First-principles data

K2HSBr in P21/m, Ba substituting for K (7-fold site), 1 in 12 by DFT-PBEsol -> lattice constant a 6.554 Å, lattice constant b 4.763 Å, lattice constant c 8.962 Å, mean distance from the doped site to its 7 nearest neighbours 3.171 Å, change in volume per atom 1.184 %